First-principles data

orthorhombic RbSF$_5$ (110) in Pnma, no. 62
functional: r2SCAN+rVV10
surface energy: 0.2 J/m2

rhombohedral Ba$_2$BiNbO$_6$ (10$\bar{1}$4) in R$\bar{3}$, no. 148
functional: r2SCAN+rVV10
surface energy: 0.8 J/m2

trigonal Ca$_2$ScO$_3$ (01$\bar{1}$2) in P$\bar{3}$m1, no. 164
functional: r2SCAN+rVV10
surface energy: 0.9 J/m2

orthorhombic Sr$_2$PtAs$_2$ (011) in Immm, no. 71
functional: r2SCAN
surface energy: 0.6 J/m2

monoclinic Cd$_2$ZnTe$_3$ (010) in Cc, no. 9
functional: r2SCAN+rVV10
surface energy: 0.4 J/m2

BaBi2Ta2O9 in I4/mmm, (105) surface, another cut
functional: r2SCAN
surface energy: 1.2 J/m2

hexagonal ThMn$_2$Co$_3$ (30$\bar{3}$1) in P6/mmm, no. 191
functional: r2SCAN
surface energy: 1.8 J/m2

trigonal ZnAlSbTe (11$\bar{2}$0) in P3m1, no. 156
functional: r2SCAN
surface energy: 0.5 J/m2

orthorhombic LaInO3 in Pnma, (100) surface
functional: r2SCAN
surface energy: 1.2 J/m2

L12 Fe$_3$Ge (111)
functional: r2SCAN
surface energy: 1.8 J/m2

Cu4TiTe4 in P-43m, (110) surface
functional: r2SCAN
surface energy: 0.5 J/m2

trigonal SrZn$_2$N$_2$ (20$\bar{2}$1) in P$\bar{3}$m1, no. 164
functional: r2SCAN
surface energy: 0.8 J/m2

cubic Fe$_{13}$Ga$_3$ (100) in Pm$\bar{3}$m, no. 221
functional: r2SCAN
surface energy: 2.0 J/m2

rhombohedral Pt$_2$Te$_3$ (0001) in R$\bar{3}$m, no. 166
functional: r2SCAN+rVV10
surface energy: 0.2 J/m2

tetragonal ordered Zr$_{0.75}$Ti$_{0.25}$O$_2$ (112) in I$\bar{4}$2m, no. 121
functional: r2SCAN
surface energy: 1.4 J/m2

orthorhombic MgGe$_2$O$_5$ (210) in Pbam, no. 55
functional: r2SCAN
surface energy: 1.2 J/m2